Calculations on an O atom (bonded to 1 In, 1 Ga and 2 Zn; 3.64 Å from the defect) at an O vacancy (charge +2; the missing O was bonded to 2 Ga and 1 Zn; nearest metals Zn at 1.6 Å, Ga at 2.4 Å, Ga at 2.7 Å, Zn at 3.5 Å and Ga at 3.5 Å) in amorphous In-Ga-Zn oxide (In:Ga:Zn = 2:3:1) with LAK on r2SCAN geometries (remark: such values missed their lab check; a learned potential made the glass) yield a ¹⁷O QCC (C_Q) of -2.98 MHz.
With ωB97M-V/SMD//B3LYP-D4 with no outer waters, we obtain for [Hf(OH)(H2O)7]³⁺(aq) (dodecahedral, singlet) a Wiberg bond index (WBI) between Hf and the hydroxo ligand of 0.92, a smallest Wiberg bond order among the Hf–OH2 bonds of 0.31 and a maximum Hf–OH₂ Wiberg bond index of 0.41.
Calculations on a substitutional gold impurity at the gallium site in monoclinic Ga2O3 (on the 4i site with 6 O neighbours at a mean 2.00 Å, with the pure elements as reservoirs) with rev-vdW-DF2 with HSE06 band edges (remark: not checked against measurements) yield a formation energy ΔEf with the Fermi level at the center of the bandgap of 6.22 eV and an energetically most favorable charge state, Fermi level halfway between VBM and CBM of 1 e.
With r2SCAN with HSE06 band edges, we obtain for Bi on In's site in bixbyite In2O3 (Ia-3) (on the 24d site with 6 O neighbours at a mean 2.19 Å, in the growth that favours it most, with chemical potentials relative to the elements of -1.56 eV for Bi and -2.98 eV for In) (remark: not checked against measurements) a ΔEf(q = +2) with the Fermi energy at the VBM of -2.91 eV, a ΔEf(q = +1) with the Fermi energy at the VBM of -1.34 eV, a ΔEf(q = 0) with the Fermi energy at the VBM of 0.51 eV and a formation energy ΔEf with the Fermi level at the center of the bandgap of -0.31 eV.
Calculations on the reaction C2H3O2* + NH3 → AcOH + NH2* at a full inhibitor layer of acetic acid (bound by AcOH + OH* → C2H3O2* + H2O; 3.4 per nm²) on amorphous SiO2 surface with an OH density of 4.1 nm⁻² (1.45 nm² cell) with rev-vdW-DF2//r2SCAN+rVV10 (remark: r2SCAN+rVV10 missed its lab check on layers' densities and losses; a higher saddle may lie on the way; one patch of a glass that a learned potential made; the slab has a lower form) yield an ETS − EIS, with the adsorbed state as initial state (IS) of 0.79 eV and a transition-state energy relative to the separated reactants of 0.28 eV.
Calculations on the reaction 13 Al(CH3CH(CH2)CH3)3(g) + 3 TiF4(g) → Ti3Al(s) + 12 Al(CH3CH(CH2)CH3)2F(g) + 15/2 CH3CH(CH3)CH3(g) + 15/2 CH3C(CH2)CH3(g) with rev-vdW-DF2 (remark: this method missed its lab check, putting depositions too far uphill) yield a ΔE_rxn (electronic) of -1.03 eV, a reaction Gibbs energy at 200 °C with all gaseous species at partial pressures of 1 bar of -10.17 eV, a reaction Gibbs energy at 300 °C with all gaseous species at partial pressures of 1 bar of -12.01 eV and a reaction Gibbs energy at 400 °C with all gaseous species at partial pressures of 1 bar of -13.81 eV.
Calculations on Ir (112) (No. 225) (unreconstructed, vicinal to (111)) with LDA on rescaled PBEsol geometries (remark: not checked against measurements) yield a surface energy of 3.32 J m⁻².
With HISS, we obtain for C on O's site with added F near the interface of amorphous Al2O3 on amorphous InGaZnO4 (6.3 Å into the amorphous InGaZnO4 from interface 2) (remark: one site in one model; includes a wider rearrangement of the stack; an unsure charge correction; not checked against measurements) a binding energy with respect to atomic F (positive = exothermic binding), q = +4 → +4 of 5.50 eV, a binding energy Eb referenced to an isolated F atom, positive for a bound state, for the Fermi level at the valence band maximum of amorphous InGaZnO4 of 5.50 eV, a binding energy of F relative to a free F atom (positive if bound), Fermi level at midgap of amorphous InGaZnO4 of 5.50 eV and an energy required to remove the F atom to a free atom, with the Fermi level at the CBM of amorphous InGaZnO4 of 7.11 eV.
Calculations on the dissociation of adsorbed BF2 into adsorbed BF and F on B-precovered Mo(321) (23.4 B atoms per nm²) (1.11 nm² cell) with harmonic transition-state theory on optB88-vdW//rev-vdW-DF2 (remark: the same calculation in rev-vdW-DF2 missed its lab check on clean surfaces' barriers; the layer has a lower arrangement that the search missed; the barrier may be too high, as the path starts above the reactants' lowest state; the surface itself rearranges; the layer rearranges into a lower form than its reference) yield a log10 k_fwd (s⁻¹) at 200 °C of 0.0, a log10 k_fwd (s⁻¹) at 300 °C of 2.1 and a log10 k_fwd (s⁻¹) at 400 °C of 3.7.
With B3LYP-D4/C-PCM with no outer waters, we obtain for aqueous [CdF3(H2O)2]⁻ (distorted trigonal bipyramidal, singlet) a harmonic wavenumber of the highest-frequency mode of 3827 cm-1.
Calculations on the proton dissociation step [Ni(NH3)2(H2O)4]^2+ <=> [Ni(NH3)2(OH)(H2O)3]^+ + H^+ in water with ωB97M-V/SMD//B3LYP-D4 with no outer waters and a literature proton hydration energy (remark: this method missed its lab check; the method's mean absolute error on like measurements is 4.1 log units) yield a pK_a at 25 °C of 11.8 and a standard free energy of reaction (ΔG°_r, 25 °C) of 67.3 kJ mol⁻¹.
Calculations on tetragonal Hf0.5Zr0.5O2:Ga,Ta (P42/nmc, 6.25% Ga and 6.25% Ta relative to all cations) (stress-free, one quasi-random Hf14Zr14Ga2Ta2O64 cell) with DFT (LDA) (remark: not checked against measurements) yield a smallest pseudocubic lattice constant of 5.004 Å, an intermediate pseudocubic lattice parameter of 5.007 Å and a maximum pseudocubic lattice parameter of 5.135 Å.
With r2SCAN-D4//ωB97X-D3(BJ), we obtain for the gas-phase dissociative electron attachment e⁻ + ZrF(OH) → ZrF + OH⁻ (remark: not checked against measurements; a ground state's spin is unsure) a thermochemical threshold Eth(0 K) of 3.94 eV.
With DFT-HSE06, we obtain for a Si vacancy near the interface of pseudomorphic Si0.5Ge0.5 on Si(001) (3.4 Å into the Si from interface 1, at a site bonded to 4 Si) (remark: one site in one model; the defect moves or rebonds away from this site; this method missed its lab check; includes rebonding) an ε_vert(-1→-2) − E_VBM(Si0.5Ge0.5) of 0.65 eV, an energy gained by relaxing the defect in charge state -2 from the geometry of charge state -1 of 0.31 eV, an ε_vert(-2→-1) − E_VBM(Si0.5Ge0.5) of 0.19 eV, an energy gained by relaxing the defect in charge state -1 from the geometry of charge state -2 of 0.15 eV and a mass-weighted distortion ΔQ (-1/-2) of 3.6 amu^½ Å.
With r2SCAN+rVV10, we obtain for monoclinic (P21/c) Hf0.5Zr0.5O2 with Gd on 3.12% and Sc on 3.12% of cation sites and compensating vacancies on 1.56% of O sites (stress-free, one quasi-random Hf15Zr15GdScO63 cell) (remark: not checked against measurements) a mean optical dielectric constant of 4.69.
With scalar-relativistic r2SCAN, we obtain for a single gas-phase pair of neutral Be and Mo atoms (lowest electronic state found, positive if the Mo end is positive) a net electric dipole at a pair distance of 1.4 Å of 2.14 D, a net electric dipole at a pair distance of 1.5 Å of 2.16 D, a net electric dipole at a pair distance of 1.6 Å of 2.48 D, a net electric dipole at a pair distance of 1.8 Å of 2.04 D, a net electric dipole at a pair distance of 2 Å of 1.43 D and a net electric dipole at a pair distance of 2.2 Å of 1.50 D.